First-principles data

| Compound | Space group | Functional | Remark | Formation energy per atom [eV atom⁻¹] |
|---|---|---|---|---|
| RhCu3Al8 | C2, #5 | GGA-PBE | - | -0.30 |
| GeSn3O4 | P4mm | r²SCAN | doubtful: it includes the strain energy of another functional's geometry | -1.26 |